Crystal & Space group & Case & Method & Remark & Result \\
\hline
ordered AlSb$_{0.75}$As$_{0.25}$ & Amm2 & - & PET-OMAD-S (machine-learned potential) & - & shear modulus (Hill average) 30.07 GPa; Young's modulus (Hill average) 75.93 GPa \\
CuAu-ordered Al$_{0.5}$Ga$_{0.5}$N & - & (001) biaxial strain, ε = -1% & PET-MAD-S 1.6+D3(BJ) (machine-learned potential) & - & lowest optical phonon at the zone centre (negative if imaginary) 261.1 cm⁻¹ \\
Cu$_{11}$Ag$_3$Ni$_2$ & P3m1 & - & PET-OMat-S (machine-learned potential) & without LO-TO splitting & highest zone-center phonon 265 cm⁻¹ \\
Ga5AlAs6 & C222 & +2% biaxial strain in the (001) plane & GFN1-xTB (tight binding) & - & volume 24 Å³ per atom \\